First-principles data

| Compound | Symmetry | Functional | Density [g/cm³] | Mean distance to the nearest neighbour [Å] | Lattice constant a [Å] | Lattice constant b [Å] | Lattice constant c [Å] | Β of the conventional cell [°] |
|---|---|---|---|---|---|---|---|---|
| NbZr5N5 | C2/m | DFT-r2SCAN | 7.252 | 2.235 | 10.17 | 4.587 | 6.424 | 108.9 |